First-principles data

When Ta substituting for Te in TeO3 [R-3c] (1 in 8) is calculated with LDA (remark: doubtful), the net spin magnetization integrated over the cell is 0.247 μB and the max. atomic spin moment ms is 0.008 μB.
We ran PBEsol on Mn3Fe4 [C2/m, No. 12] and found that its average volume per atom is 10.7 Å³ per atom.
We ran HSE06 on the point defect Al_Zn (9-fold site) in Pt2Zn3Sn2 [P6_3/mmc, No. 194] (on 1 of 18 sublattice sites) (remark: doubtful: it includes the strain energy of another functional's geometry) and found that its substitution energy is -0.63 eV.
We ran MACE-MPA-0 (machine-learned potential) on VNb2TaO8 [Imm2] (remark: not the ground state) and found that its average volume per atom is 12.1 Å³ per atom.